Simulation summary

(001)-oriented monoclinic HfO₂ after surface hydroxylation (7.6 × 10¹⁴ OH/cm² in bridging sites), surface O atom (bonded to 2 Hf, and to Mo of the adsorbate; 0.1 Å below the adsorbate-free surface's top heavy atom; O-Hf 2.16 to 2.19 Å, O-adsorbate Mo 1.92 Å) beside the adsorbed product of the step O-H* + O-MoO2Cl* → (O)2MoO2* + HCl (earlier: MoO2Cl2 binds at O-H and loses Cl as HCl), adsorbed at a surface density of 0.95 × 10¹⁴ per cm² | r2SCAN ΔSCF on r2SCAN+rVV10 geometries (remark: its lab check passed, but had no case like this; the product may have lower forms) | core-level O 1s binding energy (from the vacuum level of the adsorbate-free surface, calibrated to one measured line): 536.27 eV | core-level O 1s binding-energy shift (relative to the substrate's own line): 0.97 eV | initial-state part of the O 1s shift (relative to the substrate's own line): 0.93 eV | final-state (screening) part of the O 1s shift (relative to the substrate's own line): 0.04 eV